Calculated properties

- Ti at the (11-24)[1-100] symmetric tilt grain boundary in hcp Ru, substituting for Ru 1.2 Å from the boundary plane, one solute atom per 0.65 nm²: r2SCAN (remark: this method missed its lab check) E_seg relative to a substitutional site in bulk Ru (negative if bound) -0.27 eV